Simulation summary

An O atom (bonded to 2 In, 1 Ga and 1 Zn; 3.87 Å from the defect) at an O vacancy holding one H (charge -1; as H on metal; the missing O was bonded to 1 In, 1 Ga and 2 Zn; nearest metals Zn at 1.6 Å, Zn at 1.9 Å, Ga at 2.2 Å, In at 2.6 Å and Ga at 3.0 Å) in amorphous InGaZnO4 generated with a cooling rate of 3 K/ps was studied in DFT-r2SCAN (remark: not checked against measurements; a learned potential made the glass; metals trap two of the electrons, and in HSE06 such forms are almost never as stable as charge +1; without the cell's charged background, about 0.2 eV higher per unit of positive charge; with the core hole its sign may differ), where its O 1s BE shift (initial state only) vs. mean O BE of the defect-free film equals 0.31 eV and its O 1s binding energy shift in the initial-state approximation, relative to the same atom without the defect equals -0.04 eV.